Simulation summary

## rhombohedral MgGa2HfO6 (R3, No. 146), +1.5% uniaxial strain parallel to [0001]
DFT-PBEsol results
energy relative to the unstrained cell: 1.559 meV/atom
uniaxial stress, positive in tension: 3.260 GPa

## C10H12N2O4 (P-1)
rVV10 results
hole mass (harmonic mean over directions): 1.867 m_e

## cubic Pt3Al, (111) biaxial strain, ε = -1%
v2-sregTM results
density of states within about 0.2 eV of the Fermi level: 0.662 states/eV per atom
mean Fermi velocity: 3.860 10⁵ m/s

## rhombohedral Ta2WB6 (R-3m, No. 166), +1% uniaxial strain parallel to [11-20]
DFT-PBEsol results
calculated band gap: 0.00 eV

## cubic VRe2 (Fd-3m, No. 227)
DFT-HSE06 results
density of states within about 0.2 eV of the Fermi level: 0.432 states/eV per atom
spin polarisation near the Fermi level: -17.79 %
largest spin moment on one atom: 1.974 μB

## tetragonal Zr5Au3 (P4/mmm, No. 123)
DFT-PBEsol results
lowest optical phonon at the zone centre (negative if imaginary): 49.03 cm⁻¹

## monoclinic ZrTa3Pt2Ge4 (Cm, No. 8), -0.5% uniaxial strain parallel to [001]
DFT-PBEsol results
calculated band gap: 0.00 eV

## Ca2LaInS4 (P2/m), +1.2% biaxial strain in the (001) plane
SCAN+rVV10 results
energy relative to the unstrained cell: 1.700 meV/atom
mean in-plane stress, positive in tension: 0.882 GPa

## V6MnCo (Cmmm), at 7.5 GPa
DFT-r2SCAN results
density of states within about 0.4 eV of the Fermi level: 0.800 states/eV per atom

## Ag3MnF7 (Cm)
DFT-PBEsol results
formation energy: -1.57 eV/atom

## orthorhombic Ti2Pd3NiGe3 (Amm2, No. 38), (001) biaxial strain, ε = +3%
DFT-r2SCAN results
density of states within about 0.2 eV of the Fermi level: 0.890 states/eV per atom
energy relative to the unstrained cell: 17.76 meV/atom
mean in-plane stress, positive in tension: 6.047 GPa

## Pt4Fe4Ga (I4/mmm)
DFT-PBEsol results
net magnetic moment: 1.30 μB/atom